Simulation summary

Crystal & Space group & Case & Functional & Remark & Result & observed \\
\hline
lanthanum zirconium telluride LaZrTe3 & C2/m & - & PBEsol & - & density of states N(E) averaged over approximately E_F ± 0.2 eV 0.614 states/eV per atom; Hill-averaged shear modulus G_H 32.06 GPa; VRH-averaged elastic modulus E 79.11 GPa; Poisson's ratio (Hill) 0.234; longitudinal sound velocity v_l (polycrystalline) 3.668 km/s; shear sound speed (polycrystalline) 2.162 km/s & - \\
rock-salt hafnium nitride & - & lithium atom occupying a hafnium lattice site, with 25% lithium & WC & - & density of states N(E) averaged over approximately E_F ± 0.4 eV 0.120 states/eV per atom & - \\
ordered Al0.5Ga0.5Te & Cm & - & rVV10 & doubtful: it relaxed to a cell whose proportions differ from the given one's by over 8% & formation energy -0.37 eV/atom & - \\
intermetallic Pt12InSn3 & P4/mmm & - & r²SCAN+rVV10 & - & density of states N(E) averaged over approximately E_F ± 0.4 eV 0.399 states/eV per atom & - \\
antiperovskite Sc3InN & Pm-3m & Zn substituting for In, 1 in 7 & r2SCAN & - & density of states N(E) averaged over approximately E_F ± 0.4 eV 0.432 states/eV per atom & - \\
Al3PAs2 & Pm & - & PBEsol & - & calculated largest gap near E_F 1.297 eV; calculated energy gap between occupied and unoccupied states 1.297 eV & - \\
copper cadmium indium selenide Cu2CdIn2Se5 & Cm & (010) face, film thickness 8.3 Å & HSE12 & doubtful: it includes the strain energy of another functional's geometry & surface energy γ 0.37 J/m^2 & - \\
YScCS & P63mc & (11-20) face, film thickness 8.9 Å & HSE06 & - & surface energy γ 1.60 J/m^2 & - \\
Nb4InTe4Se4 & F-43m & neutral Nb-on-Se antisite, 52-atom cell, from the pure elements & PBEsol & doubtful: the cells may differ in a second way, such as a distortion that only some of them made, so their differences needn't come from the stated change & energy of formation 3.98 eV & - \\
intermetallic ZrTi2Fe3 & P4/mmm & (110) face, film thickness 4.2 Å & PBEsol & - & surface energy γ 2.30 J/m^2 & - \\
molybdenum phosphide Mo8P5 & Pm & neutral molybdenum vacancy defect (site 5 of 8), simulation box of 26 atoms & HSE06 & - & density of states N(E) averaged over approximately E_F ± 0.4 eV 0.437 states/eV per atom & - \\
In2GaAlAs4 & P3m1 & Zn substituting for Al, 1 in 4 & PET-MAD-S 1.6 (machine-learned potential) & - & energy of substitution 0.85 eV & - \\
Ag2HgSnS3Te & Cm & - & PBEsol & - & a 8.439 Å; b-axis lattice constant 8.176 Å; c-axis length 7.268 Å; mass per unit volume 6.104 g/cc; average nearest-neighbor distance ⟨d_NN⟩ 2.512 Å; β angle of the conventional unit cell 124.6 ° & - \\
intermetallic Ti5Co3 & P63/mcm & neutral titanium on the cobalt site, simulation box of 32 atoms & r2SCAN & - & density of states N(E) averaged over approximately E_F ± 0.4 eV 1.023 states/eV per atom & - \\
In2Si2O7 & C2/m & - & AM05 & - & calculated largest gap near E_F 3.016 eV; calculated energy gap between occupied and unoccupied states 3.016 eV & - \\
NiAs-type niobium monosulfide & P63/mmc & - & PBEsol & - & density of states N(E) averaged over approximately E_F ± 0.4 eV 0.608 states/eV per atom & - \\
intermetallic Au3Sn2Bi & P21/m & (010) face, film thickness 8.4 Å & HSE06 & - & density of states N(E) averaged over approximately E_F ± 0.2 eV 0.337 states/eV per atom & - \\
intermetallic Ca3Pt7Zn2 & C2/m & neutral platinum vacancy defect (7-fold site), 36-atom supercell, referenced to the pure elements & HSE06 & doubtful: it includes the strain energy of another functional's geometry & energy of formation 2.08 eV & - \\
Hf4AuS8 & F-43m & (001) surface, 5.2 Å film & HSE06 & - & work function 3.75 eV & - \\
TaNb5AsP5 & P1 & neutral phosphorus vacancy defect (site 2 of 5), 48-atom supercell, referenced to the pure elements & r2SCAN & - & energy of formation 4.38 eV & - \\
intermetallic Mg14NbGa & P-6m2 & - & r2SCAN & - & a 6.249 Å; c-axis length 9.985 Å & - \\
zinc molybdate (ZnMoO4) & C2/c & two-dimensional structure, thickness of 2 layers & vdW-DF-C09 & - & cleavage energy 0.55 J/m^2 & - \\
strontium iridium copper silicide Sr2Ir2CuSi3 & Amm2 & (010) face, film thickness 8.4 Å & PET-OMat-S (machine-learned potential) & - & surface energy γ 1.11 J/m^2 & - \\
mercuric oxide (HgO) & C2/c & copper atom occupying a mercury lattice site, 1 in every 18 substituted & r²SCAN+D3(BJ) & - & calculated largest gap near E_F 0.924 eV; calculated energy gap between occupied and unoccupied states 0.924 eV & undoped HgO (montroydite, Pnma): band gap 1.9 eV \\